Calculated properties

We ran r²SCAN on orthorhombic PdAg [Fddd, no. 70] and found that its length of lattice vector a is 5.657 Å, its lattice parameter b is 5.661 Å, its cell length c is 7.994 Å, its density is 11.12 g/cm^3, its mean NN distance is 2.828 Å and its average distance from Pd to its 12 nearest neighbors is 2.828 Å.
When monoclinic ordered BeZnSe₀.₅S₁.₅ [C2, no. 5] is calculated with PBEsol, the calculated band gap is 2.74 eV.
When monoclinic Ba₂MgInAu₄Zn₄ [C2/m, no. 12] is calculated with PET-OMat-S (machine-learned potential) (remark: without LO-TO splitting), the ω_max(Γ) is 198 1/cm.
When Ti4ZnInP2 [P-6m2] is calculated with HSE06, the B_0 is 110 GPa.